Calculated properties

compound, system, theory, length of the Ge–O bond to the leaving group [angstrom], unsigned wavenumber of the imaginary mode [cm⁻¹]
third transition state in the aqueous cleavage of the Ge-O bond of Ge(OH)3-OSiH3 (a cluster model of SiGe's oxide) by water, "2 further explicit waters, in pure water, associative path; at this point: 2 H transfers", B3LYP-D4/C-PCM, 1.928, 552